Simulation summary

Compound  Space group  Case  Functional  E_vac − EF [eV]
Tb2PdGe2  C2/m  (31-3) surface  r²SCAN  3.5